Computed values

SiH4 on Ru/Si-terminated RuSi(110) (CsCl type) with 13.4 O/nm² precoverage, 0.97 nm² cell
functional: optB88-vdW//rev-vdW-DF2
remark: the same calculation in rev-vdW-DF2 missed its lab check on clean surfaces; the surface itself rearranges; the layer rearranges into a lower form than its reference; it may split as it lands; may include a further rebuilding of the surface
E_ads (negative if bound): -0.31 eV

1,3-c-C6H8 adsorbate on Rh(100), chd: 1,3-cyclohexadiene
functional: r2SCAN+rVV10//rev-vdW-DF2
remark: the same calculation in rev-vdW-DF2 missed its lab check
E_ads (negative if bound): -3.12 eV
energy of formation from CH4(g) and H2(g): 4.28 eV

SiH2I2 adsorbed on Si-terminated CoSi2(111) precovered with 2.7 Me-amd per nm², 1.49 nm² cell, Me-amd: N,N'-dimethylacetamidinate
functional: rev-vdW-DF2
remark: this method missed its lab check on clean surfaces; the layer has a lower arrangement that the search missed
E_ads (negative if bound): -0.71 eV

ClF3 adsorption on OH- and H-covered Ge(100)-2×1, one OH and one H per dimer, all OH on the same side of the row, coverage 0.78 per nm², intact
functional: r2SCAN+rVV10
remark: not checked against measurements; at best metastable, as a reacted form is lower in r2SCAN+rVV10
adsorption energy E_ads (negative = exothermic): -0.92 eV